At the rVV10 level, TaNbSe (tantalum niobium selenide) (I4mm) shows a volume of 19.7 Å³/atom.
According to PBEsol, Mg2ZrTiO6 (R3) (+2% biaxial strain in the (11-20) plane) has a calculated smallest direct gap of 3.662 eV.
At the TM level, ordered Pt3In0.5Al0.25Ga0.25 (I4/mmm) (remark: doubtful: it includes the strain energy of another functional's geometry) shows a formation energy of -0.49 eV/atom.
At the PBEsol level, Sn3Ge2Si7 (P3m1) ((11-20) plane strained biaxially by +2%, remaining dimensions unchanged) shows a calculated band gap of 0.00 eV.